First-principles data

rev-vdW-DF2 run on AlCl adsorbate on the Al/Rh-terminated RhAl(110) facet finished: nearest-neighbour Al_ads–Rh_surf distance = 2.43 angstrom, d_min(Al_ads-Al_surf) = 2.89 angstrom, Al–Cl bond length in the adsorbate = 2.10 angstrom